{"compound": "Pt5PdGe2Si", "space_group": "Amm2", "system": "at a pressure of 3 GPa", "method": "r2SCAN+rVV10", "calculated band gap [eV]": 0.00}